CdMg3ZnTe5 [Pm] was studied in DFT-LDA (remark: doubtful: it includes the strain energy of another functional's geometry), where its energy of mixing from CdZn4Te5 and CdMg4Te5 in the Cm structure equals 9.750 meV/atom.